Calculated properties

At the r2SCAN shifted to the HSE06 gap level, NdVO4 (space group I41/amd) shows a static refractive index n(0) of 2.01, an electronic contribution to the dielectric constant of 4.02, a RI at 589 nm of 2.06, a Δn (long-wavelength limit) of 0.163, an optical anisotropy Δn (589 nm) of 0.177 and an Abbe number of 29.
According to r2SCAN shifted to the HSE06 gap with spin–orbit coupling, Sr2Ca2BiSbO (space group I4mm) has a static refractive index n(0) of 2.83, an electronic contribution to the dielectric constant of 7.98, a RI at 589 nm of 3.29, a Δn (long-wavelength limit) of 0.124, an optical anisotropy Δn (589 nm) of 0.038 and an E_onset (direct absorption, α = 1/μm) of 1.10 eV.